Crystal, System, Method, Remark, Free-electron count per dopant, Calculated E_g (undoped host) [eV]
F-43m phase of AlP with Sn-for-Al substitution at 6.25% of the Al positions (doping level 1.5×10²¹ cm⁻³), "neutral dopants arranged periodically, fixed undoped r2SCAN cell, without spin-orbit interaction", HSE06 on r²SCAN geometries, not checked against measurements, 1, 2.284